First-principles data

We ran HSE06 on a silver dopant on a platinum site (Ag_Pt) in Al₂CuPtRu₂ (P4/mmm, no. 123) (1 in 4) and found that its density of states within about 0.4 eV of the Fermi level is 0.593 states/eV per atom. When a neutral S vacancy (next to 2 Sn and 1 W) in a sheet of TaW2SnS8 (36-atom cell) is calculated with HSE06, the density of states within about 0.4 eV of the Fermi level is 0.112 states/eV per atom. When the (001) surface of SrNiGe2 (Cmcm) (6.3 Å film) is calculated with LDA (remark: doubtful: it includes the strain energy of another functional's geometry), the surface energy is 1.3 J/m². When neutral nitrogen on the carbon site (N_C) (next to 3 Ti and 3 W) in WTi₄C₄N (R3̄m, no. 166) (40-atom cell) is calculated with r2SCAN, the density of states within about 0.4 eV of the Fermi level is 0.269 states/eV per atom. We ran PBEsol on the (001) surface of GaK (Pnma, no. 62) (12.7 Å film) and found that its surface energy is 0.3 J/m². When a neutral Te vacancy (site 2 of 4) in Mo4SSe3Te4 (P1) (24-atom cell, from the pure elements) is calculated with PET-MAD-S 1.6 (machine-learned potential) (remark: doubtful: it includes the strain energy of another functional's geometry), the formation energy is 2.1 eV. When the (001) surface of PdTeI (P42/mmc) (11.2 Å film) is calculated with PBEsol, the surface energy is 0.2 J/m². We ran PBEsol on Ga₃PAs₂ (Cc, no. 9) and found that its formation energy is -0.3 eV per atom.